Simulation summary

Ru(0001) (bare) versus SiOCH, represented by methylated amorphous SiO2 with 2.8 Si–CH3 and 1.4 OH per nm², initial uptake of bis(ethylcyclopentadienyl)ruthenium after the inhibitor acetylacetone (enol) (100 Pa; a layer with a one-molecule gap in each cell wherever it stays), precursor pressure at the surface 10 Pa | transition-state theory on optB88-vdW//r2SCAN+rVV10 (no better than guessing on published processes) (remark: r2SCAN+rVV10 missed its lab check on sticking probabilities; first steps on ideal surfaces, not a film's selectivity; one patch of a glass that a learned potential made; the limits are for a further step that takes 1 s or no time; the slab may have a lower form; this approach missed its lab check on selectivity; uptake on Ru(0001) may be too high; uptake on SiOCH may be too high) | lower limit of log10 of the uptake rate on Ru(0001) over that on SiOCH (150 °C): 14.3 | upper limit of log10 of the uptake rate on Ru(0001) over that on SiOCH (150 °C): 18.0